Computed values

* bismuth tin fluoride BiSnF5 (space group Pc): r²SCAN+rVV10 energy of formation -2.51 eV per atom
* LiMn2Al (space group Fm-3m): r2SCAN energy of formation -0.13 eV per atom
* Sb4As2Te3 (space group P-3m1): r²SCAN+D4 energy of formation -0.04 eV per atom
* gadolinium tantalum oxide Gd2TaO5 (space group Pnma): r2SCAN energy of formation -3.40 eV per atom
* Mg3SbP (space group R3m): r²SCAN+rVV10 energy of formation -0.62 eV per atom
* titania(H): r2SCAN energy of formation -3.26 eV per atom [observed: TiO2 (tetragonal (γ)): formation enthalpy -944 kJ/mol (298 K)]
* Fe4CoPt3 intermetallic (space group P4/mmm): r2SCAN energy of formation -0.25 eV per atom
* nickel cobalt scandium fluoride NiCoScF7 (space group Pna21): r²SCAN+U+rVV10 energy of formation -3.08 eV per atom
* V3ZnN (space group R-3m): r2SCAN energy of formation -0.60 eV per atom
* strontium copper scandium fluoride SrCuScF6 (space group C2/m): r2SCAN energy of formation -3.55 eV per atom
* strontium tantalum phosphide Sr4TaP (space group P-3m1): r2SCAN energy of formation -0.46 eV per atom
* BaPt5In2 intermetallic (space group P-3m1): r2SCAN energy of formation -0.62 eV per atom
* aluminum molybdenum oxide Al2MoO6 (space group P-31m): r2SCAN energy of formation -2.69 eV per atom
* NiPd intermetallic (space group P-6m2): r2SCAN energy of formation 0.11 eV per atom
* Y3MgSn2 intermetallic (space group P42/mmc): r2SCAN energy of formation -0.71 eV per atom
* Sr4Y2(Se2)(P2Se6)Se4 (space group P-1): r2SCAN energy of formation -1.50 eV per atom
* molybdenum gallium silicide MoGa2Si (space group P21/c): r2SCAN energy of formation -0.02 eV per atom
* indium tungsten oxide In2WO5 (space group P21/c): r2SCAN energy of formation -1.92 eV per atom
* copper scandium oxide CuSc3O6 (space group C2/m): r2SCAN energy of formation -3.02 eV per atom
* YSbSe4 (space group P21/m): r²SCAN+rVV10 energy of formation -1.02 eV per atom
* manganese iron germanide Mn2FeGe (space group Cmcm): r2SCAN energy of formation -0.10 eV per atom
* nickel beryllium silicide NiBeSi (space group Cmce): r2SCAN energy of formation -0.27 eV per atom
* cobalt silicide Co4Si3 (space group R-3c), no spin: r2SCAN energy of formation -0.23 eV per atom
* SrCu4O3 (space group C2/m): r2SCAN energy of formation -1.10 eV per atom
* Hf12CrSn5C6 (space group P-62m): r2SCAN energy of formation -0.77 eV per atom
* Ba3LaCuAs4 (space group Pc): r2SCAN energy of formation -1.25 eV per atom
* magnesium molybdenum oxide MgMoO (space group P4/nmm): r2SCAN energy of formation -1.89 eV per atom
* Mg3SbO (space group Pm-3m): r²SCAN+rVV10 energy of formation -1.16 eV per atom
* SrNi2Si (space group Pmmn): r2SCAN energy of formation -0.51 eV per atom
* aluminum rhodium zirconium oxide AlRhZrO5 (space group Pc): r2SCAN energy of formation -2.67 eV per atom
* manganese scandium thorium oxide MnScThO5 (space group Pnma): r²SCAN+U energy of formation -3.32 eV per atom
* Cu3NiO6 (space group C2/m): HSE06 energy of formation -0.46 eV per atom